DFT results

r²SCAN predicts that Y10C3Sb4 (I4/mmm, #139) has a volume of 24 Å³ per atom.

r²SCAN gives Y2HfCu4Ge4 (Immm, #71) a volume of 17 Å³ per atom.

HSE06+D3 predicts that PbBi2Se4 (R-3m) has a volume of 27 Å³ per atom.

HSE06 predicts that CaLaAlO4 (C2/m) has a volume of 12 Å³ per atom.